Computed values

* orthorhombic La2Rh4GaAs3 in C222: HISS electronic density of states near the Fermi level (within about 0.4 eV) 0.385 states/eV per atom
* CaTi2O4 in Cmcm, Ga substituting for Ti, 1 in 12: HSE (remark: doubtful: the cell isn't fully relaxed) electronic density of states near the Fermi level (within about 0.4 eV) 0.127 states/eV per atom
* ScPt2Si2 in P4/nmm, Sn substituting for Si (4-fold site), 1 in 16: N12 electronic density of states near the Fermi level (within about 0.4 eV) 0.478 states/eV per atom
* orthorhombic Ti3Nb3Al10 in Cmmm, point defect Zr_{Nb} (next to 12 Al), 1 out of 6: HSEsol electronic density of states near the Fermi level (within about 0.4 eV) 0.368 states/eV per atom